Computed values

Crystal; Symmetry; Functional; Mean voltage for removing all the Li [V]; Mean binding energy of the Li [eV per atom]; Mean voltage of taking out all its Li [V]
LiNiFeV2O8; P1, #1; r2SCAN+U; 4.70; 4.70; 4.70